First-principles data

Formula, Space group, Case, Theory, Remark, Result
MnFeGe, Pmmn, -, PBEsol+DMFT, -, largest persistent d-electron local moment in the paramagnet 3.026 μB; max. instantaneous d moment 3.299 μB
FeSeO4, Pmn21, -, PBEsol+DMFT, not the ground state, largest persistent d-electron local moment in the paramagnet 3.877 μB; max. instantaneous d moment 3.894 μB
rhombohedral Ba6Ru2N6O, R-3, -, PBEsol+DMFT, -, largest persistent d-electron local moment in the paramagnet 0.801 μB; max. instantaneous d moment 1.699 μB
tetragonal MgZr3Co2, P4/mmm, "(101)-oriented surface, 8.8 Å film", PBEsol+DMFT, -, largest persistent d-electron local moment in the paramagnet 0.492 μB; max. instantaneous d moment 1.494 μB; mass enhancement m*/m 1.442
monoclinic La4IrRh3Au2, Cm, -, PBEsol+DMFT, -, largest persistent d-electron local moment in the paramagnet 0.056 μB; max. instantaneous d moment 1.192 μB; mass enhancement m*/m 1.044
NbRuCu, I4mm, "(110) surface, 11.4 Å film", PBEsol+DMFT, -, largest persistent d-electron local moment in the paramagnet 0.194 μB; max. instantaneous d moment 1.771 μB; mass enhancement m*/m 1.131
Co3Zn, P4/mmm, "(110) surface, 7.1 Å film", PBEsol+DMFT, -, largest persistent d-electron local moment in the paramagnet 1.484 μB; max. instantaneous d moment 1.826 μB; mass enhancement m*/m 3.704
BaFeP, P4/nmm, "(100) surface, 11.4 Å film", PBEsol+DMFT, -, largest persistent d-electron local moment in the paramagnet 0.723 μB; max. instantaneous d moment 1.777 μB; mass enhancement m*/m 1.430